Simulation summary

DFT (PBEsol) gives As2S2Se [Pnnm] a bulk elastic modulus of 29 GPa.